Computed values

According to r2SCAN meta-GGA, a neutral Sn vacancy (site 1 of 2) in Sn2GeSiO8 in P2 (48-atom cell, from the pure elements) has an E_form of 11.85 eV. According to PET-OMat-S (machine-learned potential), the neutral N vacancy (V_N) (site 1 of 6) in ScYN2 in P3m1, no. 156 (36-atom cell, from the pure elements) has an E_form of 3.12 eV. At the r2SCAN meta-GGA level, the neutral Nb vacancy (V_Nb) in NbTaN2 in P-6m2, no. 187 (36-atom cell, from the pure elements) (remark: doubtful: it includes the strain energy of another functional's geometry) shows an E_form of 3.53 eV. At the rev-vdW-DF2 level, a neutral Mo-on-Nb antisite (Mo_Nb) in MoNbSe4 in P-6m2, no. 187 (24-atom cell, from the pure elements) shows an E_form of 0.52 eV. At the DFT-LDA level, the neutral O vacancy (V_O) (4-fold site) in SnHfSr2O6 in C2/m, no. 12 (30-atom cell, from the pure elements) shows an E_form of 5.12 eV. At the r2SCAN meta-GGA level, a neutral Bi-on-Au antisite in Au2Bi in Fd-3m (24-atom cell, Bi-rich) (remark: doubtful) shows an E_form of 1.48 eV. At the optB88-vdW level, a neutral Sn vacancy (site 2 of 2) in SnSi2 in P3m1 (24-atom cell, Si-rich) (remark: doubtful: it includes the strain energy of another functional's geometry) shows an E_form of 2.79 eV. According to r2SCAN meta-GGA, a neutral Mg vacancy in Li2MgPb in P63/mmc (24-atom cell, from the pure elements) (remark: doubtful) has an E_form of 1.09 eV. At the PBE+D3(BJ) level, neutral interstitial Zn (Zn_i) in Zn3Hg2MgS6 in Cm, no. 8 (24-atom cell, from the pure elements) (remark: doubtful: it includes the strain energy of another functional's geometry) shows an E_form of 1.04 eV. At the r2SCAN meta-GGA level, a neutral Ge-on-Si antisite in GeSi2C2Sn in I-4m2 (30-atom cell, from the pure elements) shows an E_form of 0.49 eV. According to DFT (PBE), the neutral Ta vacancy (V_Ta) in Co2TaZr2Si3 in Cmc21, no. 36 (48-atom cell, from the pure elements) (remark: doubtful: it includes the strain energy of another functional's geometry) has an E_form of 3.13 eV. At the DFT-LDA level, the neutral N vacancy (V_N) (site 6 of 6) in AlIn2N3 in P3m1, no. 156 (48-atom cell, from the pure elements) (remark: doubtful: it includes the strain energy of another functional's geometry) shows an E_form of 3.69 eV. At the DFT (PBEsol) level, a neutral P-on-Al antisite (P_Al) (site 2 of 2) in AlGa2P3 in P3m1, no. 156 (36-atom cell, from the pure elements) shows an E_form of 2.83 eV. According to r2SCAN+rVV10, neutral Li in an interstitial position (Li_i) in trigonal Se (27-atom cell, from the pure elements) (remark: doubtful: it includes the strain energy of another functional's geometry) has an E_form of -0.56 eV. According to DFT (PBEsol), a neutral Cu-on-Na antisite (Cu_Na) (13-fold site) in Cu4Na2S3 in C2/m, no. 12 (36-atom cell, from the pure elements) (remark: doubtful: it relaxed to a cell whose proportions differ from the given one's by over 8%) has an E_form of 2.21 eV. At the r2SCAN meta-GGA level, the neutral Ti vacancy (V_Ti) in h-Al2Ti (36-atom cell, Ti-rich) shows an E_form of 2.29 eV.